compound & symmetry & theory & remark & piezo coefficient d14 [pC/N] & piezo coefficient d25 [pC/N] & piezo coefficient d36 [pC/N] \\
\hline
SrPbGeO4 & P212121 & r2SCAN meta-GGA & signs depend on the cell's orientation & 6.3 & 2.4 & 12.3 \\